Zr2Ni3CuGa2 (space group P3m1), Sn_Ga (next to 3 Cu and 3 Ni), substitution level 1/8 / DFT (r2SCAN) / unit-cell parameter a: 4.121 Å / c-axis length: 8.038 Å / average nearest-neighbor distance at the 6-coordinate dopant site: 2.554 Å / volume change per atom: 1.354 %
HgGa2S2Se2 (space group C2) / DFT (r2SCAN) / unit-cell parameter a: 7.961 Å / b: 10.53 Å / c-axis length: 5.654 Å
NbW4S5Se5, 2D form / DFT (r2SCAN) / unit-cell parameter a: 3.288 Å / b: 28.47 Å / z_max − z_min of the atomic positions: 3.605 Å
Hf3P (space group I-4), Ti_Hf (14-fold site), x_Ti = 8.33% / DFT (r2SCAN) / unit-cell parameter a: 10.67 Å / c-axis length: 5.256 Å / avg. dopant–NN distance: 2.614 Å / volume change per atom: -1.334 %
hexagonal InGaO3, Be_Ga, substitution level 1/6 / DFT (PBEsol) / unit-cell parameter a: 3.288 Å / c-axis length: 12.16 Å / average nearest-neighbor distance at the 5-coordinate dopant site: 1.859 Å / volume change per atom: -1.654 %
clinopyroxene magnesium metagermanate (space group C2/c), Pb_Mg (site 1 of 2), x_Pb = 25% / hybrid DFT (HSE06) / unit-cell parameter a: 9.922 Å / b: 9.648 Å / c-axis length: 5.274 Å / average nearest-neighbor distance at the 6-coordinate dopant site: 2.467 Å / volume change per atom: 13.13 %
TiSTe (space group P2/m) / r²SCAN+D3(BJ) / unit-cell parameter a: 6.207 Å / b: 3.483 Å / c-axis length: 6.462 Å / crystallographic density Dx: 4.957 g/cc / ⟨dNN⟩: 2.532 Å / β (conventional cell): 95.58 deg
LiCa3SbO6 (space group R-3c), Na_Ca, substitution level 1/12 / DFT (r2SCAN) / unit-cell parameter a: 9.392 Å / c-axis length: 10.83 Å / average nearest-neighbor distance at the 6-coordinate dopant site: 2.502 Å / volume change per atom: 0.190 %
V3Mn (space group Pm-3n) / DFT (r2SCAN) / unit-cell parameter a: 4.639 Å
ZrTiPd2Si4 (space group Pm), Ge substituting for Si (site 4 of 4), 25% Ge / DFT (r2SCAN) / unit-cell parameter a: 4.906 Å / b: 3.703 Å / c-axis length: 7.079 Å / average nearest-neighbor distance at the 9-coordinate dopant site: 2.742 Å / volume change per atom: 2.568 %
TaOCl2Br (space group C2/m), Te substituting for Cl (2-fold site), 1 in 12 / r²SCAN+D3(BJ) / unit-cell parameter a: 13.32 Å / b: 3.798 Å / c-axis length: 11.60 Å / average nearest-neighbor distance at the 2-coordinate dopant site: 2.883 Å / volume change per atom: 2.761 %
GaGeO3 (space group P-31m) / DFT (r2SCAN) / unit-cell parameter a: 4.968 Å / c-axis length: 5.851 Å
Sc2Rh5AlB2 (space group P4/mbm) / DFT (r2SCAN) / unit-cell parameter a: 9.292 Å / c-axis length: 3.027 Å
Hf2NiP (space group P-1) / DFT (r2SCAN) / unit-cell parameter a: 3.573 Å / b: 5.157 Å / c-axis length: 7.405 Å
YScAl2N4 (space group P2/m), Mg_Sc, substitution level 1/4 / DFT (r2SCAN) / unit-cell parameter a: 5.352 Å / b: 3.120 Å / c-axis length: 5.380 Å / average nearest-neighbor distance at the 6-coordinate dopant site: 2.279 Å / volume change per atom: -0.663 %
Fe4PtNi3 (space group P4/mmm) / DFT (r2SCAN) / unit-cell parameter a: 3.627 Å / c-axis length: 7.226 Å
Cd3S2Te (space group Cm), Zn substituting for Cd (next to 3 S and 1 Te), 1 in 15 / DFT (r2SCAN) / unit-cell parameter a: 7.399 Å / b: 12.92 Å / c-axis length: 4.295 Å / average nearest-neighbor distance at the 4-coordinate dopant site: 2.448 Å / volume change per atom: -1.651 %
Cs2Rb2HgBi2 (space group R-3m), Sb_Bi, x_Sb = 12.5% / hybrid DFT (HSE06) / unit-cell parameter a: 6.479 Å / c-axis length: 32.21 Å / avg. dopant–NN distance: 2.674 Å / volume change per atom: -0.599 %
C15 TiCo2 (space group Fd-3m), Cu substituting for Co, 1 in 16 / DFT (r2SCAN) / unit-cell parameter a: 6.593 Å / average nearest-neighbor distance at the 6-coordinate dopant site: 2.355 Å / volume change per atom: 0.690 %
CuGaO2 (copper(I) gallium oxide) (space group Pna21), Al_Ga, x_Al = 25% / DFT (r2SCAN) / unit-cell parameter a: 5.318 Å / b: 6.463 Å / c-axis length: 5.388 Å / average nearest-neighbor distance at the 4-coordinate dopant site: 1.772 Å / volume change per atom: -1.648 %
B20 cobalt monosilicide (space group P213), Hf_Co, substitution level 1/16 / DFT (r2SCAN) / unit-cell parameter a: 4.452 Å / average nearest-neighbor distance at the 13-coordinate dopant site: 2.642 Å / volume change per atom: 4.809 %
HfV2B6 (space group P-31m), C substituting for B, 1 in 18 / DFT (r2SCAN) / unit-cell parameter a: 5.226 Å / c-axis length: 3.235 Å / average nearest-neighbor distance at the 3-coordinate dopant site: 1.686 Å / volume change per atom: -0.391 %
BaPd2P4 (space group I4/mmm), S_P, substitution level 1/16 / DFT (r2SCAN) / unit-cell parameter a: 6.837 Å / c-axis length: 6.016 Å / average nearest-neighbor distance at the 4-coordinate dopant site: 2.438 Å / volume change per atom: 0.660 %
Al7N4P3 (space group Cm), Se_P (site 3 of 3), substitution level 1/6 / DFT (r2SCAN) / unit-cell parameter a: 14.70 Å / b: 3.399 Å / c-axis length: 8.403 Å / average nearest-neighbor distance at the 4-coordinate dopant site: 2.430 Å / volume change per atom: 0.843 %
orthorhombic strontium zirconium oxide (space group Pnma), Bi_Sr, substitution level 1/8 / DFT (r2SCAN) / unit-cell parameter a: 5.826 Å / b: 8.234 Å / c-axis length: 5.831 Å / average nearest-neighbor distance at the 8-coordinate dopant site: 2.820 Å / volume change per atom: 0.726 %
titanite-type CaGe2O5 (space group C2/c), Cu_Ca, substitution level 1/4 / DFT (PBEsol) / unit-cell parameter a: 6.443 Å / b: 8.732 Å / c-axis length: 6.936 Å / average nearest-neighbor distance at the 7-coordinate dopant site: 2.349 Å / volume change per atom: -2.366 %
Mg3BN3 (space group P63/mmc), Pd substituting for Mg (3-fold site), 1 in 24 / DFT (r2SCAN) / unit-cell parameter a: 3.528 Å / c-axis length: 16.13 Å / average nearest-neighbor distance at the 3-coordinate dopant site: 2.089 Å / volume change per atom: 0.359 %
TaS2 (tantalum(IV) sulfide) (space group R-3m) / rVV10 / unit-cell parameter a: 3.405 Å / c-axis length: 36.20 Å [lab value: a = 3.32 Å (γ, C19 type, X-ray diffraction)]
Y3AuAl3Ge2 (space group P31m), Lu_Y, substitution level 1/9 / DFT (r2SCAN) / unit-cell parameter a: 7.033 Å / c-axis length: 4.241 Å / average nearest-neighbor distance at the 15-coordinate dopant site: 3.270 Å / volume change per atom: -0.593 %
AgAlSe2 (silver aluminum diselenide) (space group P-4m2), Zn_Ag, substitution level 1/8 / DFT (r2SCAN) / unit-cell parameter a: 3.995 Å / c-axis length: 6.195 Å / average nearest-neighbor distance at the 4-coordinate dopant site: 2.507 Å / volume change per atom: 0.541 %
D019 WIr3 (space group P63/mmc), Ru_Ir, substitution level 1/18 / DFT (r2SCAN) / unit-cell parameter a: 5.504 Å / c-axis length: 4.393 Å / average nearest-neighbor distance at the 12-coordinate dopant site: 2.723 Å / volume change per atom: -0.201 %
AgAl4 (space group I4/m), Pb_Al (site 1 of 2), substitution level 1/32 / DFT (PBEsol) / unit-cell parameter a: 6.407 Å / c-axis length: 4.082 Å / average nearest-neighbor distance at the 12-coordinate dopant site: 3.002 Å / volume change per atom: 2.326 %